Computed values

With DFT (PBEsol), we obtain for a cluster of 4 rhodium atoms on the bare La2O3(0001) surface, hexagonal polymorph (no chemical reaction with the support) (remark: the same calculation in r2SCAN+rVV10 missed its lab check) an E_upright/heaped − E_flat of -0.90 eV.

Calculations on In_4 cluster supported on a MoSe2 monolayer (no chemical reaction with the support) with r2SCAN+rVV10 (remark: this method missed its lab check) yield an E_upright/heaped − E_flat of 0.72 eV.

With r2SCAN+rVV10, we obtain for Sb4/Al(111) (no chemical reaction with the support) (remark: this method missed its lab check) an E_upright/heaped − E_flat of 0.58 eV.

Calculations on a 5-atom Pd cluster on monolayer MoTe2 (unreacted with the surface) with rev-vdW-DF2 (remark: the same calculation in r2SCAN+rVV10 missed its lab check) yield an E_upright/heaped − E_flat of -0.08 eV.

With DFT (PBEsol), we obtain for Re6/Ir(111) (no chemical reaction with the support) (remark: the same calculation in r2SCAN+rVV10 missed its lab check) an E_upright/heaped − E_flat of 0.87 eV.

Calculations on the Co_n cluster (n = 4) on silylated α-cristobalite SiO2(101) (OSiMe3 coverage 2.4 nm⁻², OH coverage 2.4 nm⁻²) (no chemical reaction with the support) with rev-vdW-DF2 (remark: the same calculation in r2SCAN+rVV10 missed its lab check; may include a change of the surface itself; an atom lies within the surface; rests on an intact structure that is metastable against reacting with the surface; the flat form isn't level) yield an E_upright/heaped − E_flat of -0.72 eV.

Calculations on a cluster of 6 In atoms on the bare TaC(100) surface (no chemical reaction with the support) with r2SCAN+rVV10 (remark: this method missed its lab check; a larger cell may hold a lower, longer shape) yield an E_upright/heaped − E_flat of 0.36 eV.

Calculations on Mg_3 cluster on the bare TiSi2(001) surface of the C54 phase (no chemical reaction with the support) with DFT (PBEsol) (remark: the same calculation in r2SCAN+rVV10 missed its lab check; rests on an intact structure that is metastable against reacting with the surface; the thin slab distorts; the surface is metastable, as it has a lower form) yield an E_upright/heaped − E_flat of 1.47 eV.

Calculations on Zn_4 on fully CH3-terminated Si(111) (one CH3 on each top Si atom) (no chemical reaction with the support) with rev-vdW-DF2 (remark: the same calculation in r2SCAN+rVV10 missed its lab check) yield an E_upright/heaped − E_flat of -0.30 eV.

Calculations on Bi_3 on ML 1T-SnS2 (no chemical reaction with the support) with r2SCAN+rVV10 (remark: this method missed its lab check) yield an E_upright/heaped − E_flat of 1.04 eV.

Calculations on Zn_4 on 2D hexagonal BN (monolayer) (no chemical reaction with the support) with DFT (PBEsol) (remark: the same calculation in r2SCAN+rVV10 missed its lab check) yield an E_upright/heaped − E_flat of -0.66 eV.

With DFT (PBEsol), we obtain for a 5-atom Bi cluster on bare ZrN(100) (unreacted with the surface) (remark: the same calculation in r2SCAN+rVV10 missed its lab check; the program warned about an electronic state; the flat form isn't level) an E_upright/heaped − E_flat of -0.12 eV.

With rev-vdW-DF2, we obtain for a cluster of 4 cobalt atoms on a bare (10-10)-oriented wurtzite ZnO substrate (no chemical reaction with the support) (remark: the same calculation in r2SCAN+rVV10 missed its lab check; rests on an intact structure that is metastable against reacting with the surface; the flat form isn't level) an E_upright/heaped − E_flat of 0.05 eV.

Calculations on a 4-atom Fe cluster on bare GaN(10-10) (unreacted with the surface) with r2SCAN+rVV10 (remark: this method missed its lab check; rests on an intact structure that is metastable against reacting with the surface; the flat form isn't level) yield an E_upright/heaped − E_flat of 0.51 eV.

Calculations on a 5-atom Al cluster on bare TiC(100) (unreacted with the surface) with RPBE (remark: the same calculation in r2SCAN+rVV10 missed its lab check; a larger cell may hold a lower, longer shape) yield an E_upright/heaped − E_flat of 0.65 eV.

With RPBE, we obtain for a cluster of 4 Ta atoms on the bare NiAl(110) surface (no chemical reaction with the support) (remark: the same calculation in r2SCAN+rVV10 missed its lab check) an E_upright/heaped − E_flat of 0.82 eV.